DFT results

Task: estimate the MACE-MPA-0 (machine-learned potential) result for monoclinic Pd₂Au₃In₂ (#12).
Answer: min. optical phonon freq. at Γ (imag. as negative) 47.33 cm-1